DFT results

Crystal & Space group & Case & Method & Result \\
\hline
Cu$_2$AgCo(11$\bar{2}$0) surface & P$\bar{6}$m2 & film 7.8 angstroms in thickness & PBEsol & surface energy 1.51 J/m² \\
Al$_3$Lu(0001) surface & P6$_3$/mmc & film 9.2 angstroms in thickness & LDA & density of states within about 0.2 eV of the Fermi level 0.689 states/eV per atom \\
IrRuO$_4$ & Cmmm & - & r2SCAN & formation energy -1.09 eV per atom \\
ZnCdMg$_2$O$_4$ & Cm & neutral Zn vacancy (V$_{\mathrm{Zn}}$) (site 1 of 2), supercell size: 32 atoms, reference: pure elements & MACE-MPA-0 (machine-learned potential) & formation energy 3.31 eV \\
ReWSe$_4$ & Cm & - & PBE+D3(BJ) & calculated band gap 0.00 eV \\
SnGeS$_2$Se$_2$ & Pm & - & r2SCAN+rVV10 & calculated smallest direct gap 0.610 eV \\
GeSi$_2$N$_4$ & I$\bar{4}$2d & - & PBEsol & lattice constant a 6.545 Å; lattice constant c 6.637 Å \\
PbF$_2$(001) surface & P4$_1$2$_1$2 & film 8.0 angstroms in thickness & r2SCAN & surface energy 0.32 J/m² \\